Q: What does GGA-PBEsol give for GaCo2LiO4 (C2/m, #12) ((001) biaxial strain, ε = +2%)?
A: The strain-induced change in total energy is 4.359 meV/atom and the average in-plane stress (σxx + σyy)/2 (tensile > 0) is 3.620 GPa.

Task: estimate the GGA-PBE result for Al2TaNbO8 (Cm) (+2% biaxial strain in the (010) plane, other dimensions held).
Answer: strain-induced change in total energy 11.39 meV/atom and average in-plane stress (σxx + σyy)/2 (tensile > 0) 7.557 GPa

Q: What does PET-OMat-S (machine-learned potential) give for Ni6GeSi5 (Pmm2, #25) ((001) biaxial strain, ε = -1.2%)?
A: The strain-induced change in total energy is 3.035 meV/atom and the average in-plane stress (σxx + σyy)/2 (tensile > 0) is -3.499 GPa.

Task: estimate the r²SCAN result for NbHf2O6 (P-3m1, #164) ((0001) biaxial strain, ε = -3%) (remark: doubtful).
Answer: strain-induced change in total energy 19.44 meV/atom

Q: What does SevenNet-0 (machine-learned potential) give for NiPt3Si4 (Pm) (+1% biaxial strain in the (100) plane)?
A: The strain-induced change in total energy is 1.443 meV/atom and the average in-plane stress (σxx + σyy)/2 (tensile > 0) is 1.569 GPa.

Task: estimate the SevenNet-l3i5 (machine-learned potential) result for FeKSe2 (C2/c, #15) ((001) biaxial strain, ε = +2%).
Answer: strain-induced change in total energy 1.834 meV/atom and average in-plane stress (σxx + σyy)/2 (tensile > 0) 0.506 GPa

Q: What does PET-OMat-S (machine-learned potential) give for Mn2Co2N (P4/mmm) (+2% biaxial strain in the (110) plane, other dimensions held)?
A: The strain-induced change in total energy is 9.969 meV/atom and the average in-plane stress (σxx + σyy)/2 (tensile > 0) is 7.070 GPa.

Q: What does PBE+D3(BJ) give for Sn3Ti2S10 (C2/m, #12) (ε = +2.25% along [010], all other strain components zero)?
A: The strain-induced change in total energy is 4.161 meV/atom and the applied uniaxial stress (σ > 0 for tension) is 2.902 GPa.